First-principles data

[r²SCAN] ordered Rb0.5Li0.5Br [P4/nmm]: cell parameter a = 5.064 Å, c-axis lattice parameter = 9.653 Å
[HSE12] FePt5Zn4 (1 0 1) surface [P4/mmm], 11.1 Å thick: E_vac − E_F = 4.2 eV
[GGA-PBEsol] Cs2SrMnBr6 [P-3m1]: formation energy = -1.7 eV atom⁻¹
[HSE] In3Al2N3As2 [Cm], neutral Li interstitial, vs. pure elements, 30 atoms/cell (remark: doubtful: it includes the strain energy of another functional's geometry): E_form = 0.1 eV
[r²SCAN] ScNi2Al [Fm-3m], Zn substituting for Ni, 1 in 16: cell parameter a = 6.028 Å, avg. dopant–NN distance (8 neighbors) = 2.660 Å, per-atom volume change ΔV/V_0 = 1.026 %
[mTASK] GaAl2B2N5 (0 1 0) surface [Imm2], 21.4 Å thick: VBM depth below vacuum = 3.5 eV
[PBEsol+DMFT] MnRh5Se8 [I-4m2]: long-time d-shell moment in the paramagnet (maximum over sites) = 3.778 Bohr magnetons, largest equal-time local magnetic moment of any d shell = 3.920 Bohr magnetons
[r2SCAN+SOC] ordered Hf0.5Zr1.5N [Cmmm], Sn substitutional on Hf, substituted fraction x = 1/4: mean density of states in a window of roughly ±0.4 eV centred on E_F = 0.445 states/eV per atom
[r²SCAN] Ca2Ni2Ga3 [C2/m], (100) surface, 13.4 Å film: mean density of states in a window of roughly ±0.2 eV centred on E_F = 0.549 states/eV per atom
[HSE] BeCd3S4 [P-43m], Bi substitutional on S, substituted fraction x = 1/16: calculated largest E_g near the Fermi energy = 0.908 eV, calculated E_LUMO − E_HOMO = 0.125 eV, net spin magnetic moment per cell = 1 Bohr magnetons, largest local spin magnetic moment μ_spin = 0.306 Bohr magnetons
[GGA-PBEsol] Mg5AgZn2 [I4/mcm], Cd substitutional on Zn, 25% Cd substitution: mean density of states in a window of roughly ±0.4 eV centred on E_F = 0.333 states/eV per atom
[GGA-PBEsol] ZrRhAs [P31m], neutral Rh vacancy, vs. pure elements, 27 atoms/cell: E_form = 1.5 eV